DFT results

tetragonal SrPb2Bi (P4/mmm), (110) plane strained biaxially by +1.6%
functional: LDA
volume: 30.1 Å³ per atom

rhombohedral In2Al3P4Sb (R3m), (11-20) plane strained biaxially by +2%
functional: DSH
calculated smallest direct gap: 0.956 eV

trigonal TaNbVN3 (P3)
functional: PET-OMat-S (machine-learned potential)
lowest optical phonon at the zone centre (negative if imaginary): 155.7 cm⁻¹

monoclinic MoSSe (Cm), (100) plane strained biaxially by +2.25%
functional: GW (G₀W₀@r2SCAN)
calculated smallest direct gap: 1.635 eV

monoclinic Sb2S3 (P21/c), (010) in-plane biaxial strain of +1.6%, no out-of-plane cell relaxation
functional: rVV10
lowest optical phonon at the zone centre (negative if imaginary): 24.78 cm⁻¹

triclinic Na3LiZn2Ge2Se8 (P1)
functional: r²SCAN
remark: doubtful: the cell and its end members may not have kept one structure
energy of mixing from Li2ZnGeSe4 and Na2ZnGeSe4 in the Pc structure: 14.60 meV/atom

monoclinic Ba4ZnCuO6 (C2/m)
functional: HSE06
calculated band gap: 2.14 eV

MgAgAs-type TiPtGe
functional: GW (G₀W₀@PBE)
calculated smallest direct gap: 2.208 eV